r2SCAN gives an YbNi₂P₂(100) slab (I4/mmm) (t_film = 5.8 Å) an average nearest-neighbor distance of 2.337 Å, a slab thickness d between the centres of the outermost atoms of 4.047 Å and a shortest interatomic contact of 2.179 Å. HSE06 predicts that an ordered Mg₀.₅Zn₀.₅O(100) slab (P4/nmm) (t_film = 9.0 Å) has an average nearest-neighbor distance of 2.034 Å, a slab thickness d between the centres of the outermost atoms of 7.478 Å and a shortest interatomic contact of 1.975 Å. r2SCAN gives a Nb₃IrPt₂(101) slab (P4/mmm) (t_film = 8.2 Å) an average nearest-neighbor distance of 2.730 Å, a slab thickness d between the centres of the outermost atoms of 7.121 Å and a shortest interatomic contact of 2.643 Å. HSE06 gives a monoclinic Sr₂ScSbO₆(010) slab (t_film = 8.5 Å) an average nearest-neighbor distance of 2.039 Å, a slab thickness d between the centres of the outermost atoms of 7.686 Å and a shortest interatomic contact of 1.866 Å. r2SCAN gives a SrNbIr(100) slab (P4/nmm) (t_film = 9.1 Å) an average nearest-neighbor distance of 2.780 Å, a slab thickness d between the centres of the outermost atoms of 7.178 Å and a shortest interatomic contact of 2.412 Å. r2SCAN predicts that a WRh₂(001) slab (I4₁/amd) (t_film = 11.5 Å) has an average nearest-neighbor distance of 2.619 Å, a slab thickness d between the centres of the outermost atoms of 9.555 Å and a shortest interatomic contact of 2.564 Å. r2SCAN gives a Hf₂CuGe₂(010) slab (C2/m) (t_film = 7.6 Å) an average nearest-neighbor distance of 2.525 Å, a slab thickness d between the centres of the outermost atoms of 6.131 Å and a shortest interatomic contact of 2.294 Å. HSE06+D3 predicts that a two-dimensional (2D) nanosheet of CaOBr (C2/m) (1 ML) has an average nearest-neighbor distance of 2.248 Å, a height difference Δz between the highest and lowest atoms of 6.108 Å, a cell parameter a of 4.417 Å and a b-axis lattice constant of 6.361 Å. PBEsol predicts that a ZrMnP(010) slab (Pnma) (t_film = 5.4 Å) has an average nearest-neighbor distance of 2.425 Å, a slab thickness d between the centres of the outermost atoms of 3.636 Å and a shortest interatomic contact of 2.310 Å. HSE06+D3 gives a two-dimensional (2D) nanosheet of LiO₂Cl (P4₂/ncm) (number of layers: 3) an average nearest-neighbor distance of 1.655 Å, a height difference Δz between the highest and lowest atoms of 14.17 Å and a mean interlayer distance of 5.201 Å. HSE06 gives a lead iron tantalate(100) slab (I4/m) (t_film = 8.4 Å) (remark: not the ground state) an average nearest-neighbor distance of 2.015 Å, a slab thickness d between the centres of the outermost atoms of 8.029 Å and a shortest interatomic contact of 1.800 Å. r2SCAN gives a TiGeO₄(100) slab (I4̄m2) (t_film = 3.7 Å) an average nearest-neighbor distance of 1.824 Å, a slab thickness d between the centres of the outermost atoms of 2.991 Å and a shortest interatomic contact of 1.794 Å.